First-principles data

KYHfTiO6 in F-43m was studied in MS1, where its orientationally averaged effective hole mass (harmonic average) equals 1.214 m_0.
Within optPBE-vdW, Au2ScInS4 in P2221 (remark: doubtful) is found to have an orientationally averaged effective hole mass (harmonic average) of 0.760 m_0.
PbZn2O3 in Immm (at a pressure of 10 GPa) was studied in DFT (PBEsol), where its orientationally averaged effective hole mass (harmonic average) equals 0.769 m_0.
Within LAK, Ga2B2P3Sb in R3m (+3% biaxial strain in the (0001) plane) is found to have an orientationally averaged effective hole mass (harmonic average) of 0.237 m_0.
Within DFT (PBEsol), Cd2HgZnS4 in P1 is found to have an orientationally averaged effective hole mass (harmonic average) of 0.274 m_0 and an E − E(Pm order, 62% unlike pairs) of -2.103 meV atom⁻¹.
RbZn2I5 in C2 was studied in AM05, where its orientationally averaged effective hole mass (harmonic average) equals 1.139 m_0.
Within r2SCAN+rVV10+SOC, BaSrSbCl in R3m is found to have an orientationally averaged effective hole mass (harmonic average) of 0.561 m_0.
Within DFT-LDA, AsS in C2/c is found to have an orientationally averaged effective hole mass (harmonic average) of 0.529 m_0.
Cd2Hf7O16 in R-3 was studied in DFT (PBEsol) (remark: doubtful), where its orientationally averaged effective hole mass (harmonic average) equals 6.521 m_0.
Within DFT-LDA, HgInTeI in P3m1 is found to have an orientationally averaged effective hole mass (harmonic average) of 0.239 m_0.
Within r2SCAN meta-GGA, Mg5HgS4Te2 in P3m1 is found to have an orientationally averaged effective hole mass (harmonic average) of 0.512 m_0.
YGaO3 in R3c was studied in r2SCAN meta-GGA, where its orientationally averaged effective hole mass (harmonic average) equals 2.272 m_0.
alpha-quartz GeO2 was studied in DFT (PBEsol) (remark: doubtful), where its orientationally averaged effective hole mass (harmonic average) equals 5.213 m_0.
Mg2CdZnO4 in P3m1 (under biaxial strain of +2.4% in the (0001) plane) was studied in r2SCAN meta-GGA, where its orientationally averaged effective hole mass (harmonic average) equals 1.107 m_0, its strain energy equals 6.921 meV atom⁻¹ and its mean biaxial stress (tension positive) equals 3.364 GPa.
In5SbS9 in P31m was studied in r2SCAN+D3(BJ), where its orientationally averaged effective hole mass (harmonic average) equals 1.686 m_0.
Within HSE06 hybrid DFT, Bi2WO6 in Aea2 (remark: doubtful) is found to have an orientationally averaged effective hole mass (harmonic average) of 6.163 m_0.